Simulation summary

According to LAK on r2SCAN geometries, an O atom (bonded to 5 Zn at 1.97 to 2.46 Å) in amorphous In-Zn-O with In:Zn = 1:5 (defect-free quenched configuration #4) (remark: such values missed their lab check; a learned potential made the glass) has a ¹⁷O C_Q of 1.80 MHz.
At the LAK on r2SCAN geometries level, an O atom (bonded to 2 In and 1 Ga; to 2 In, 1 Ga and 1 Zn without the defect; 3.62 Å from the defect) at an O vacancy holding one H (charge +1; as H on metal; the missing O was bonded to 1 In, 1 Ga and 1 Zn; nearest metals Ga at 1.7 Å, In at 2.0 Å, Zn at 3.2 Å, Ga at 3.2 Å and In at 3.7 Å) in amorphous In-Ga-Zn oxide (In:Ga:Zn = 3:2:1) (remark: such values missed their lab check; a learned potential made the glass; includes a lasting rearrangement of the glass) shows a ¹⁷O C_Q of 5.05 MHz.
At the r²SCAN level, an O atom (bonded to 2 Ga and 1 Zn; 3.62 Å from the defect) at interstitial H (charge -1; as H on metal; nearest metals Zn at 1.6 Å, Zn at 1.7 Å, Zn at 3.1 Å, Zn at 3.5 Å and Ga at 3.5 Å) in amorphous Ga-Zn-O with Ga:Zn = 1:5 (remark: such values missed their lab check; a learned potential made the glass; usually not the lowest form at this charge; includes a lasting rearrangement of the glass) shows a ¹⁷O C_Q of 5.22 MHz and a η (EFG) of 0.60.
At the HSE06 on r2SCAN geometries level, an O atom (bonded to 4 In; 2.59 Å from the defect) at an O vacancy holding one H (charge +1; as H on metal; the missing O was bonded to 3 In and 1 Ga; nearest metals In at 2.3 Å, In at 2.4 Å, Ga at 2.4 Å, In at 2.5 Å and Ga at 2.8 Å) in In-Ga-Zn oxide (amorphous, 2:3:1 metal atomic ratio) (remark: such values missed their lab check; a learned potential made the glass; the sign means little, as η is near 1) shows a ¹⁷O C_Q of -2.70 MHz.
According to HSE06 on r2SCAN geometries, an O atom (bonded to 1 In, 1 Ga and 1 Zn; 3.41 Å from the defect) at interstitial H (charge +1; as a hydroxyl; nearest metals Zn at 2.6 Å, In at 2.6 Å, In at 2.7 Å, Zn at 2.9 Å and Ga at 3.2 Å) in InGaZnO4 (amorphous, quench rate = 270 K/ps) (remark: such values missed their lab check; a learned potential made the glass; includes a lasting rearrangement of the glass) has a ¹⁷O C_Q of 4.24 MHz.
At the r²SCAN level, an O atom (bonded to 2 In and 2 Zn; to 1 In and 2 Zn without the defect; 2.90 Å from the defect) at interstitial H (charge -1; as H on metal; nearest metals Zn at 1.7 Å, In at 1.9 Å, Zn at 2.9 Å, Zn at 3.4 Å and Ga at 3.5 Å) in In-Ga-Zn oxide (amorphous, 2:1:3 metal atomic ratio) (remark: such values missed their lab check; a learned potential made the glass; usually not the lowest form at this charge; includes a lasting rearrangement of the glass) shows a ¹⁷O C_Q of 1.78 MHz and a η (EFG) of 0.22.
At the HSE06 on r2SCAN geometries level, an O atom (bonded to 2 Ga and 1 Zn; 2.55 Å from the defect) at interstitial H (charge -1; as H on metal; nearest metals Zn at 1.7 Å, In at 1.8 Å, Ga at 2.8 Å, Ga at 2.9 Å and Ga at 3.4 Å) in amorphous In-Ga-Zn oxide (In:Ga:Zn = 1:4:1) (remark: such values missed their lab check; a learned potential made the glass; usually not the lowest form at this charge) shows a ¹⁷O C_Q of 4.52 MHz.
According to r²SCAN, an O atom (bonded to 3 In; 3.94 Å from the defect) at an O vacancy with one H 3.7 Å away (charge -1; as H on metal; the missing O was bonded to 1 In, 1 Ga and 1 Zn; the metals nearest to the vacant site are In at 2.2 Å, In at 2.6 Å, Ga at 3.3 Å, Zn at 3.6 Å and Ga at 3.8 Å) in In-Ga-Zn oxide (amorphous, 2:1:1 metal atomic ratio) (remark: such values missed their lab check; a learned potential made the glass; it may ionize in a larger cell; metals trap two of the electrons, and in HSE06 such forms are almost never as stable as charge +1; includes a lasting rearrangement of the glass) has a ¹⁷O C_Q of 2.77 MHz and a η (EFG) of 0.81.
At the LAK on r2SCAN geometries level, an O atom (bonded to 2 Ga and 1 Zn; 1.82 Å from the defect) at interstitial H (charge -1; as a hydroxyl; nearest metals Ga at 2.4 Å, Ga at 2.6 Å, Ga at 2.6 Å, Zn at 2.7 Å and Zn at 2.8 Å) in amorphous In-Ga-Zn oxide (In:Ga:Zn = 1:1:4) (remark: such values missed their lab check; a learned potential made the glass; it may ionize in a larger cell; metals trap two of the electrons, and in HSE06 such forms are almost never as stable as charge +1; includes a lasting rearrangement of the glass) shows a ¹⁷O C_Q of 4.32 MHz.
According to LAK on r2SCAN geometries, an O atom (bonded to 4 In at 2.17 to 2.42 Å) in amorphous In-Zn-O with In:Zn = 5:1 (defect-free quenched configuration #3) (remark: such values missed their lab check; a learned potential made the glass) has a ¹⁷O C_Q of 2.42 MHz.
According to LAK on r2SCAN geometries, an O atom (bonded to 2 In and 2 Ga; 3.62 Å from the defect) at an O vacancy holding one H (charge +1; as H on metal; the missing O was bonded to 3 In; nearest metals In at 2.1 Å, In at 2.3 Å, In at 2.5 Å, Zn at 3.4 Å and In at 3.5 Å) in In-Ga-Zn oxide (amorphous, 5:1:6 metal atomic ratio) (remark: such values missed their lab check; a learned potential made the glass) has a ¹⁷O C_Q of 2.88 MHz.
At the HSE06 on r2SCAN geometries level, an O atom (bonded to 3 In and 1 Zn; 2.97 Å from the defect) at interstitial H (charge +1; as a hydroxyl; nearest metals Zn at 2.4 Å, Zn at 2.4 Å, In at 2.5 Å, In at 2.6 Å and Ga at 2.7 Å) in amorphous In-Ga-Zn oxide (In:Ga:Zn = 2:1:2) (remark: such values missed their lab check; a learned potential made the glass; the sign means little, as η is near 1) shows a ¹⁷O C_Q of 1.45 MHz.
According to r²SCAN, an O atom (bonded to 3 In and 1 Ga; 3.10 Å from the defect) at an O vacancy holding one H (charge +1; as H on metal; the missing O was bonded to 1 In and 2 Ga; nearest metals Ga at 1.6 Å, Ga at 2.8 Å, In at 2.8 Å, In at 2.9 Å and Zn at 3.2 Å) in In-Ga-Zn oxide (amorphous, 1:2:1 metal atomic ratio) (remark: such values missed their lab check; a learned potential made the glass; the sign means little, as η is near 1) has a ¹⁷O C_Q of -3.21 MHz and a η (EFG) of 0.95.
At the r²SCAN level, an O atom (bonded to 2 Ga and 2 Zn; to 2 Ga and 1 Zn without the defect; 3.91 Å from the defect) at interstitial H (charge -1; as a hydroxyl; nearest metals Zn at 2.5 Å, Ga at 2.5 Å, Zn at 2.6 Å, Ga at 2.8 Å and Ga at 3.0 Å) in amorphous Ga-Zn-O with Ga:Zn = 5:1 (remark: such values missed their lab check; a learned potential made the glass; metals trap two of the electrons) shows a ¹⁷O C_Q of -3.35 MHz and a η (EFG) of 0.31.
At the r2SCAN with semicore states level, an O atom (bonded to 2 In and 1 Zn at 1.84 to 2.04 Å) in amorphous In-Ga-Zn oxide (In:Ga:Zn = 3:1:1) (defect-free, quenched sample 8) (remark: such values missed their lab check; a learned potential made the glass) shows a ¹⁷O C_Q of 5.41 MHz.
At the r²SCAN level, an O atom (bonded to 2 In and 1 Ga; 2.96 Å from the defect) at interstitial H (charge -1; as a hydroxyl; nearest metals Zn at 2.5 Å, Zn at 2.6 Å, Zn at 2.6 Å, Zn at 2.6 Å and In at 2.7 Å) in amorphous In-Ga-Zn oxide (In:Ga:Zn = 1:1:2) (remark: such values missed their lab check; a learned potential made the glass; it may ionize in a larger cell; metals trap two of the electrons, and in HSE06 such forms are almost never as stable as charge +1; includes a lasting rearrangement of the glass) shows a ¹⁷O C_Q of 4.86 MHz and a η (EFG) of 0.75.
According to LAK on r2SCAN geometries, an O atom (of a hydroxyl; neighbours Zn at 2.06 Å (which has 4 O), In at 2.28 Å (6 O), In at 2.32 Å (5 O); H at 0.969 Å; 0.97 Å from the defect) at interstitial H (charge -1; as a hydroxyl; nearest metals Zn at 2.4 Å, In at 2.6 Å, In at 2.7 Å, In at 3.0 Å and In at 3.3 Å) in In-Ga-Zn oxide (amorphous, 4:1:1 metal atomic ratio) (remark: such values missed their lab check; a learned potential made the glass; metals trap two of the electrons, and in HSE06 such forms are almost never as stable as charge +1; includes a lasting rearrangement of the glass) has a ¹⁷O C_Q of -6.09 MHz and a η (EFG) of 0.76.
At the LAK on r2SCAN geometries level, an O atom (bonded to 2 Ga and 1 Zn at 1.84 to 1.98 Å) in amorphous Ga-Zn-O with Ga:Zn = 1:2 (defect-free quenched configuration #7) (remark: such values missed their lab check; a learned potential made the glass) shows a ¹⁷O C_Q of 4.25 MHz.
According to r²SCAN, an O atom (bonded to 3 In and 1 Zn; 2.68 Å from the defect) (the lower in coupling of 2 such) at an O vacancy holding two H (charge 0; as two H on metals; the missing O was bonded to 4 In; nearest metals In at 1.9 Å, In at 2.1 Å, In at 2.4 Å, In at 2.6 Å and In at 3.4 Å) in amorphous In-Zn-O with In:Zn = 2:1 (remark: such values missed their lab check; a learned potential made the glass; the sign means little, as η is near 1) has a ¹⁷O C_Q of -2.64 MHz and a η (EFG) of 0.97.
According to HSE06 on r2SCAN geometries, an O atom (bonded to 3 Ga; 2.73 Å from the defect) at an O vacancy (charge +2; the missing O was bonded to 1 In and 3 Ga; nearest metals Ga at 2.2 Å, Ga at 2.3 Å, Ga at 2.3 Å, In at 2.7 Å and Ga at 3.0 Å) in amorphous In-Ga-O with In:Ga = 1:1 (remark: such values missed their lab check; a learned potential made the glass) has a ¹⁷O C_Q of 6.34 MHz.
According to HSE06 on r2SCAN geometries, an O atom (bonded to 3 Ga; to 3 Ga and 1 Zn without the defect; 2.04 Å from the defect) at interstitial H (charge +1; as a hydroxyl; nearest metals Ga at 2.3 Å, Zn at 2.5 Å, Zn at 2.5 Å, Ga at 2.9 Å and Ga at 3.1 Å) in amorphous Ga-Zn-O with Ga:Zn = 2:1 (remark: such values missed their lab check; a learned potential made the glass) has a ¹⁷O C_Q of 4.69 MHz.
At the HSE06 on r2SCAN geometries level, an O atom (bonded to 2 In and 2 Zn; 2.50 Å from the defect) at an O vacancy holding two H (charge +2; as one H on metal and a hydroxyl; the missing O was bonded to 3 In and 1 Zn; nearest metals Zn at 1.7 Å, In at 2.0 Å, In at 2.6 Å, In at 3.0 Å and In at 3.6 Å) in amorphous In-Zn-O with In:Zn = 1:3 (remark: such values missed their lab check; a learned potential made the glass) shows a ¹⁷O C_Q of -2.75 MHz.
At the HSE06 on r2SCAN geometries level, an O atom (bonded to 2 Ga and 1 Zn; 1.64 Å from the defect) at interstitial H (charge +1; as a hydroxyl; nearest metals Zn at 2.3 Å, Zn at 2.4 Å, Ga at 2.5 Å, Zn at 2.6 Å and Ga at 2.7 Å) in In-Ga-Zn oxide (amorphous, 1:3:6 metal atomic ratio) (remark: such values missed their lab check; a learned potential made the glass) shows a ¹⁷O C_Q of 4.57 MHz.
According to LAK on r2SCAN geometries, an O atom (bonded to 1 Ga and 3 Zn at 1.90 to 2.22 Å) in amorphous Ga-Zn-O with Ga:Zn = 1:1 (defect-free quenched configuration #6) (remark: such values missed their lab check; a learned potential made the glass) has a ¹⁷O C_Q of -2.10 MHz.